{"formula": "monoclinic ordered Cd0.5Hg0.25Zn0.25Te", "sg": "Cm", "xc": "DFT-HSE06", "shortest bond length from Hg to its first coordination sphere [Å]": 2.822, "longest Hg–neighbour distance in the first coordination sphere [Å]": 2.835}